First-principles data

[r²SCAN with HSE06 band edges] YAG (yttrium aluminium garnet), Re incorporated on the Y sublattice (remark: spin-orbit coupling matters here, and is left out; less sure for a partly filled d or f shell; the host's gap may be too narrow): transition level above valence band (-1/-2) = 5.73 eV, transition level below conduction band (-1/-2) = 0.53 eV
[r²SCAN+rVV10] short-circuited TaN(111)/Al0.86B0.14N(0001)/TaN(111) capacitor with a wurtzite film and N-terminated electrodes, N = 8 cation planes, ordered alloy, minority cation in zigzag chains, rock-salt TaN strained to the film, single domain, planes counted from the interface the polarization is directed away from (remark: not checked against measurements; an electrode reconstructed; an interface reacted): out-of-plane polar cation-anion offset in cation plane 1 = 0.60 Å, out-of-plane polar cation-anion offset in cation plane 2 = 0.56 Å, out-of-plane polar cation-anion offset in cation plane 3 = 0.57 Å, out-of-plane polar cation-anion offset in cation plane 4 = 0.57 Å, out-of-plane polar cation-anion offset in cation plane 5 = 0.57 Å, out-of-plane polar cation-anion offset in cation plane 6 = 0.57 Å
[transition-state theory on r²SCAN+rVV10] hydrogenated a-SiC containing 42 atom % H (Si40C44H60 supercell), reaction Si-Si + CH3OH → Si-OCH3 + H-Si of one molecule with one Si-Si bond, for a typical Si–Si bond of 2.47 Å, with 3 C and 1 Si neighbors on the attacked atom and 3 C and 1 Si on the leaving atom, whose other bonds make angles of 94°, 119° and 126° with this bond (remark: not checked against measurements; the glass is a bond-switching model; may be several orders of magnitude too high; no tunnelling or back reaction): log10 of the rate constant in s⁻¹ (once the molecule is beside the bond, 25 °C) = -0.1, log10 of the rate per bond in s⁻¹ (in equilibrium with the gas at 1 bar, 25 °C) = -45.0
[HSE] hexagonal boron nitride, C–Be defect pair (C_{B}–Be_{B}), defect charge -1, Cs point symmetry, lattice constants taken from experiment: mean distance from C to 2 N neighbours (for the defect's C) = 1.384 Å
[ωB97M-V//r²SCAN+rVV10] SrF2(111) surface, reaction Sr(C2H5)* + F* + C2H6(g) → Sr(C2H5)2* + HF(g) at a top Sr atom (originally bonded to 7 F), 1.29 nm² slab cell (remark: not checked against measurements): reaction energy of the ligand's uptake = 3.24 eV
[HSE06 on r²SCAN+rVV10 geometries] (In, Y) co-doped layered hexagonal AlN with 4.17% In and 4.17% Y on the cation sites, layers held flat, fully relaxed, single Al44In2Y2N48 SQS (remark: not checked against measurements): highest filled level relative to the wurtzite phase's (aligned at the anions) = 1.13 eV, lowest empty level relative to the wurtzite phase's (aligned at the anions) = 0.24 eV
[r²SCAN+rVV10] short-circuited TiN(111)/AlN(0001)/TiN(111) capacitor with a wurtzite film and Ti-terminated electrodes, 8 cation planes thick, rock-salt TiN strained to fit the film, abrupt single-domain model, with 1/3 N removed for each outermost cation at its top interface, polarized away from the top interface, planes counted from the interface that the polarization points away from (remark: not checked against measurements): out-of-plane polar cation-anion offset in cation plane 2 = 0.60 Å, out-of-plane polar cation-anion offset in cation plane 3 = 0.60 Å, out-of-plane polar cation-anion offset in cation plane 4 = 0.60 Å, out-of-plane polar cation-anion offset in cation plane 5 = 0.60 Å, out-of-plane polar cation-anion offset in cation plane 6 = 0.61 Å, out-of-plane polar cation-anion offset in cation plane 7 = 0.61 Å
[ωB97X-D3(BJ)] the transition state of the gas-phase protolysis Pt(OH)F5 + H2O → Pt(OH)2F4 + HF, triplet path, step 1 of 2: Pt-F distance (bond that the reaction breaks) = 2.13 Å, Pt-F Mayer bond order (bond that the reaction breaks) = 0.31, H-O distance (bond that the reaction breaks) = 3.60 Å, H-O Mayer bond order (bond that the reaction breaks) = 0.00, Pt-O distance (bond that the reaction forms) = 3.93 Å, Pt-O Mayer bond order (bond that the reaction forms) = 0.00
[ωB97M-V/SMD//B3LYP-D4] TS2 (aqueous Si–O cleavage by NH2O⁻, Si(OSiH3)3-OH cluster model of SiO2), 3 further explicit waters, etchant at 1 mol/L, associative path; at this point: Si-O breaks: Si-O Wiberg bond order (bond to the leaving group) = 0.15, intrinsic atomic orbital charge on the central Si = 1.90 e, intrinsic atomic orbital charge on the leaving O = -0.91 e
[r²SCAN] amorphous In-Ga-Zn oxide (In:Ga:Zn = 2:3:1), O atom (bonded to 2 In and 1 Ga; 3.51 Å from the defect) at interstitial H (charge -1; as a hydroxyl; nearest metals Ga at 2.5 Å, In at 2.6 Å, In at 2.7 Å, In at 3.0 Å and In at 3.2 Å) (remark: not checked against measurements; a learned potential made the glass; it may ionize in a larger cell; metals trap two of the electrons, and in HSE06 such forms are almost never as stable as charge +1; without the cell's charged background, about 0.2 eV higher per unit of positive charge; with the core hole its sign may differ): initial-state O 1s binding-energy shift (relative to its element's mean in the defect-free film) = -0.12 eV, initial-state O 1s binding-energy shift (relative to the same atom without the defect) = 0.32 eV
[PBEsol on rescaled r²SCAN geometries] VSi2 [P6222], He trapped at a vacancy of Si, He next to 7 Si and 5 V (remark: not checked against measurements): binding energy of interstitial He to the vacancy (positive if they attract, without zero-point energy) = 3.04 eV, binding energy of interstitial He to the vacancy (positive if they attract, with zero-point energy from r2SCAN) = 3.08 eV
[r²SCAN on r²SCAN+rVV10 geometries] bare Rh(111), Cr atom (in C4CrO4; bonded to 4 C, and to 3 Rh of the surface) of reacted Cr(CO)6 (split into C4CrO4 (on Rh) and 2 × CO (on Rh)), coverage 1.01 per nm² (remark: other products may be lower): Bader charge of Cr (ground state) = 1.20 e, Bader charge of Cr (with the core hole, counting its charge) = 0.89 e, adsorbate's gain of Bader electrons with the core hole (which overstates the charge transfer) = 1.09
[r²SCAN] MoP (molybdenum monophosphide) [P-6m2, No. 187], interstitial Os diffusion: Bader charge of Os (in the lowest state) = -0.85 e, magnetic moment of Os (in the lowest state) = 0 μB, relaxation volume (in the lowest state) = 23.5 Å³, shortest Os-P distance (in the lowest state) = 2.15 Å, shortest Os-Mo distance (in the lowest state) = 2.62 Å
[r²SCAN+rVV10] CoCp(CO)2 adsorbed on fluorinated monoclinic ZrO2(-111), with 18.0 F per nm², molecularly adsorbed at 0.75 per nm² (remark: the surface is metastable, as it has a lower form; a bond of the surface opens): net Bader charge on the adsorbate = 0.09 e, vacuum level shift on adsorption = -0.89 eV
[r²SCAN+rVV10//rev-vdW-DF2] N2O(ads) → NO(ads) + N(ads) on MeCp-covered Ir(111) (1.9 MeCp/nm²), slab cell with a surface area of 1.61 nm² (remark: the same calculation in rev-vdW-DF2 missed its lab check on clean surfaces' barriers; the barrier may be too high, as the path starts above the reactants' lowest state): activation barrier from the adsorbed reactant = 0.76 eV, reverse activation barrier from the separately adsorbed products = 1.87 eV, energy of the transition state relative to the gas-phase reactant = -0.29 eV
[r²SCAN] amorphous Ga-Zn mixed oxide with a molar Ga-to-Zn ratio of 1:5, O atom (neighbours Ga at 1.87 Å (which has 4 O), Zn at 1.89 Å (3 O), Zn at 1.99 Å (4 O), Zn at 2.37 Å (4 O); 2.66 Å from the defect) at an O vacancy (charge +2; the missing O was bonded to 1 Ga and 2 Zn; nearest metals Zn at 2.2 Å, Zn at 2.3 Å, Ga at 2.7 Å, Ga at 3.1 Å and Zn at 3.3 Å) (remark: not checked against measurements; a learned potential made the glass; includes a lasting rearrangement of the glass; without the cell's charged background, about 0.2 eV higher per unit of positive charge; with the core hole its sign may differ): initial-state O 1s binding-energy shift (relative to its element's mean in the defect-free film) = 0.56 eV, initial-state O 1s binding-energy shift (relative to the same atom without the defect) = 0.56 eV
[LC-ωPBE-D3(BJ)/SMD//B3LYP-D4] aqueous cleavage of the Si-H bond of Si(CH3)3-H (a cluster model of hydrogen-rich SiC or SiCO) by F⁻, 3 additional explicit water molecules, 1 M etchant, associative mechanism (remark: this method missed its lab check; the change with temperature is unreliable): log10 of the Eyring rate per bond in s⁻¹ (80 °C, 1 mol/L of etchant) = -5.7
[ωB97M-V/SMD//B3LYP-D4] intermediate 2 of the F⁻-induced Ta-O bond cleavage of TaO(OH)2-OTaO(OH)2, a cluster model of Ta2O5, in water, 6 further explicit waters, etchant at 1 mol/L, a path on which the metal first binds the new group; at this point: with the bond whole and a new group other than water on the metal: Ta-O Wiberg bond order (bond to the leaving group) = 0.28, intrinsic atomic orbital charge on the central Ta = 1.93 e, intrinsic atomic orbital charge on the leaving O = -0.83 e, Ta-F Wiberg bond order (new bond) = 0.53
[r²SCAN with half a core hole] amorphous In-Zn mixed oxide with a molar In-to-Zn ratio of 1:2, O atom (neighbours Zn at 1.93 Å (which has 4 O), Zn at 1.93 Å (4 O), Zn at 1.94 Å (4 O), In at 2.22 Å (6 O)), pristine, quenched model 3, 1 eV broadening, energies calibrated against the measured ZnO peak (remark: not checked against measurements; a learned potential made the glass): peak cross-section of the O K-edge absorption (1st of 3 peaks) = 0.90 Mb, peak cross-section of the O K-edge absorption (2nd of 3 peaks) = 0.97 Mb, peak cross-section of the O K-edge absorption (3rd of 3 peaks) = 0.57 Mb
[LAK on r²SCAN geometries] a-InGaZnO (In:Ga:Zn = 1:4:1), Zn atom (bonded to 4 O at 1.93 to 2.15 Å), pristine structure from quench run 3 (remark: such values missed their lab check; a learned potential made the glass): quadrupole coupling C_Q of ⁶⁷Zn = 30.4 MHz
[RPBE//r²SCAN+rVV10] NH2/NH3-terminated AlN(0001) (3:1, one ligand on every top Al) after HCl adsorption at 6.0 nm⁻², removal of one surface atom as NH3(g), 1.00 nm² slab cell (remark: not checked against measurements; an upper bound; the polar slab has an unscreened field): removal energy (at the easiest site found, with any ligands taken from the surface) = 0.24 eV
[HSE06 ΔSCF] SiO2 on the polar planes of GaN, O atom (bonded to 1 Si at 1.54 Å and 1 Ga at 1.85 Å with an angle of 155°; 2.6 Å from the defect's centre; 1.0 Å into the amorphous SiO2 from the interface at the Ga face (0001) of GaN) at an O vacancy (charge +2; 0.7 Å into the amorphous SiO2 from the interface at the Ga face (0001) of GaN) in a stack (remark: atoms' shifts narrowly missed their lab check; one small model of the interface): core-level O 1s binding-energy shift (relative to the same atom without the defect) = 2.38 eV
[PBEsol on HSE06 geometries] baddeleyite-type hafnium(IV) oxide, W–Si defect pair (W_{Hf}–Si_{Hf}), charge +1, spin 1/2, about C1 symmetry, nucleus: Si with 4 O at 1.64 to 1.71 Å, part of the defect, 3.82 Å from the atom with the most spin (remark: the isotropic part lacks core polarization): isotropic ²⁹Si hyperfine coupling a = -1.77 MHz, axial ²⁹Si hyperfine coupling b (A∥ = a + 2b) = -0.30 MHz
[r²SCAN] amorphous In-Ga mixed oxide with a molar In-to-Ga ratio of 1:5, In atom (neighbours O at 2.07, 2.12, 2.13, 2.15 and 2.19 Å; nearest metal Ga at 3.05 Å; 4.55 Å from the defect) at an O vacancy (charge +1; the missing O was bonded to 3 Ga; nearest metals Ga at 1.9 Å, Ga at 2.0 Å, Ga at 2.4 Å, Ga at 2.9 Å and In at 3.7 Å) (remark: a learned potential made the glass; this form is never the stable one in HSE06): net s spin on the atom (in its PAW sphere) = 0.002 electrons, net p spin on the atom (in its PAW sphere) = 0.001 electrons, net d spin on the atom (in its PAW sphere) = 0.001 electrons